{"compound": "w-AlN", "system": "complex of an O-on-N substitution and a Sc-on-Al substitution, charge 0, spin 1/2, about C1 symmetry, nucleus: N with 4 Al at 1.87 to 1.90 Å, 3.57 Å from the atom with the most spin", "method": "PBEsol on HSE06 geometries", "remark": "the sign means little, as η is near 1", "quadrupole coupling eQVzz/h of ¹⁴N [MHz]": -0.16}